Al3Pd2 in P-3m1, isolated [0001] nanowire with a diameter of 0.97 nm, made, 24 atoms per unit cell, composition Al14Pd10; DFT-r2SCAN; share of the bulk's bonds lost in the ideal cut (bonds of up to 3.08 Å) 25 %; share of undercoordinated atoms in the ideal cut 75 %